amorphous InGaZnO4 quenched at 3 K/ps, O atom (bonded to 2 In and 2 Zn; 3.05 Å from the defect) at an O vacancy holding one H (charge +1; as H on metal; the missing O was bonded to 2 In and 1 Ga; nearest metals Ga at 1.8 Å, In at 2.0 Å, In at 2.4 Å, Zn at 3.2 Å and Zn at 3.3 Å)
functional: r2SCAN
remark: such values missed their lab check; a learned potential made the glass
¹⁷O QCC (C_Q): 2.70 MHz
η (EFG): 0.30